According to r²SCAN, LaNb₂O₆ (C2/m) has a real permittivity ε′ at 633 nm of 4.3 and an absorptive part ε2 of the complex permittivity for 633 nm light of 2.5.

According to r²SCAN, Sc₂ZrNiAu₂Al₃ (Amm2) has a real permittivity ε′ at 633 nm of -0.16 and an absorptive part ε2 of the complex permittivity for 633 nm light of 20.

At the r²SCAN level, MgZr₆Sb₂ (P6̄2m) shows a real permittivity ε′ at 633 nm of 0.22 and an absorptive part ε2 of the complex permittivity for 633 nm light of 20.

According to r²SCAN, Y₂PtSe (R3̄m) has a real permittivity ε′ at 633 nm of -0.99 and an absorptive part ε2 of the complex permittivity for 633 nm light of 6.2.

At the r²SCAN level, Yb₄Rh₇Sb₆ (Im3̄m) shows a real permittivity ε′ at 633 nm of 0.45 and an absorptive part ε2 of the complex permittivity for 633 nm light of 20.

According to r²SCAN, La2In3Si2 (C2/m) has a real permittivity ε′ at 633 nm of -5.6 and an absorptive part ε2 of the complex permittivity for 633 nm light of 22.

According to r²SCAN, CaMg₅ (F4̄3m) has a real permittivity ε′ at 633 nm of -24 and an absorptive part ε2 of the complex permittivity for 633 nm light of 9.0.

According to r²SCAN, YFeRu (Imma) has a real permittivity ε′ at 633 nm of -3.7 and an absorptive part ε2 of the complex permittivity for 633 nm light of 24.

At the r²SCAN level, LaMgSi3 (Cmcm) shows a real permittivity ε′ at 633 nm of -4.0 and an absorptive part ε2 of the complex permittivity for 633 nm light of 15.

At the r²SCAN level, ScPt (Cmcm) shows a real permittivity ε′ at 633 nm of 3.4 and an absorptive part ε2 of the complex permittivity for 633 nm light of 18.

At the r²SCAN level, SrCa₂Al₆ (P6/mmm) shows a real permittivity ε′ at 633 nm of -4.5 and an absorptive part ε2 of the complex permittivity for 633 nm light of 20.

At the r²SCAN level, Zr₆PdGa (Pm3̄) shows a real permittivity ε′ at 633 nm of -21 and an absorptive part ε2 of the complex permittivity for 633 nm light of 27.